Computed values

SrMn2CrF8 (Cmmm)
functional: r2SCAN+U shifted to the HSE06 gap
static refractive index n(0): 1.48
electronic dielectric constant: 2.18
refractive index at 589 nm: 1.49
zero-frequency electronic birefringence Δn(0): 0.029
birefringence at 589 nm: 0.030
νd: 65

m-Li2ZrO3
functional: r2SCAN shifted to the HSE06 gap
direct absorption edge (α = 1 μm⁻¹): 6.03 eV
calculated absorption threshold measured from the band-gap energy: 0.50 eV
direct absorption edge (α = 10 μm⁻¹): 6.38 eV
direct absorption coefficient at 589 nm: 0.00 per μm
ideal solar conversion efficiency of a 0.5 micron thick PV cell without phonon-assisted absorption: 0.0 %